DFT results

DFT-PBEsol run on (21-31) β-Nb2N surface finished: surface energy = 2.86 J/m²